[r2SCAN+rVV10] Al (111) on top of baddeleyite-type ZrO2 (001): interfacial spacing d = 1.73 Å
[r2SCAN+rVV10] Mg (0001) on top of SrF2 (110): interfacial spacing d = 2.37 Å
[r2SCAN+rVV10] TiN (001) on top of Ta2B (101): interfacial spacing d = 1.98 Å
[r2SCAN+rVV10] Ag (111) on top of ScN (001): interfacial spacing d = 2.77 Å
[r2SCAN+rVV10] Al3Sc(111) on HfC(110) (rock salt structure): interfacial spacing d = 2.08 Å
[r2SCAN+rVV10] Bi (0001) on top of layered boron nitride-type BN (0001): interfacial spacing d = 3.69 Å
[r2SCAN+rVV10] Ti (0001) on top of TiAl-terminated Ti3AlN (111): interfacial spacing d = 2.31 Å
[r2SCAN+rVV10] AgMg (110) on top of 4H-type SiC (10−10): interfacial spacing d = 1.76 Å
[r2SCAN+rVV10] Pb (111) on top of TiC (110): interfacial spacing d = 2.05 Å
[r2SCAN+rVV10] Fe (110) on top of Mo2C (101): interfacial spacing d = 1.52 Å
[r2SCAN+rVV10] Zn (0001) on top of TiO2-terminated BaTiO3 (001): interfacial spacing d = 2.41 Å
[r2SCAN+rVV10] Sb(0001) on BAs(110) (zinc blende structure): interfacial spacing d = 2.36 Å
[r2SCAN+rVV10] Ag (111) on top of LiTaO3 (10−10): interfacial spacing d = 2.08 Å
[r2SCAN+rVV10] In (101) on top of HfC (110): interfacial spacing d = 2.10 Å
[r2SCAN+rVV10] Ru (0001) on top of SnO2 (100) (remark: the interface didn't stay intact): interfacial spacing d = 1.37 Å
[r2SCAN+rVV10] Ni (001) on top of Ti2N (110): interfacial spacing d = 1.25 Å
[r2SCAN+rVV10] Cu (001) on top of baddeleyite-type ZrO2 (−111): interfacial spacing d = 1.66 Å
[r2SCAN+rVV10] Fe(110) on HfO2(100) (polar orthorhombic hafnia structure): interfacial spacing d = 1.48 Å
[r2SCAN+rVV10] Pt (001) on top of Ti-terminated PbTiO3 (100): interfacial spacing d = 2.16 Å
[r2SCAN+rVV10] TiN (001) on top of YAlO3 (001): interfacial spacing d = 1.98 Å
[r2SCAN+rVV10] Ag (111) on top of KTaO3 (110): interfacial spacing d = 2.08 Å
[r2SCAN+rVV10] Pt (111) on top of tetragonal zirconia-type HfO2 (101): interfacial spacing d = 2.05 Å
[r2SCAN+rVV10] CuAu(101) on AlF3(01−12) (rhombohedral trifluoride structure): interfacial spacing d = 1.83 Å
[r2SCAN+rVV10] Fe (110) on top of CaO (001): interfacial spacing d = 2.45 Å
[r2SCAN+rVV10] Ir (001) on top of TaN-terminated tungsten carbide-type TaN (10−11): interfacial spacing d = 1.96 Å
[r2SCAN+rVV10] Zn (0001) on top of tetragonal zirconia-type ZrO2 (001): interfacial spacing d = 2.57 Å
[r2SCAN+rVV10] Pd (111) on top of tetragonal zirconia-type ZrO2 (101): interfacial spacing d = 2.00 Å
[r2SCAN+rVV10] RuAl (110) on top of SrHfO3 (001): interfacial spacing d = 1.82 Å
[r2SCAN+rVV10] Ir (111) on top of CaWO4 (001): interfacial spacing d = 2.28 Å
[r2SCAN+rVV10] CuPd (110) on top of AlF3 (11−20): interfacial spacing d = 2.66 Å
[r2SCAN+rVV10] Ru(0001) on HfSiO4(101) (zircon structure): interfacial spacing d = 2.23 Å
[r2SCAN+rVV10] Fe (110) on top of La2SiO5 (−101): interfacial spacing d = 1.97 Å